Task: estimate the rSCAN result for Zn4Se3O (P-43m) (remark: doubtful: it includes the strain energy of another functional's geometry).
Answer: ΔH_mix relative to ZnSe (F-43m) and ZnO (F-43m) 120.5 meV atom⁻¹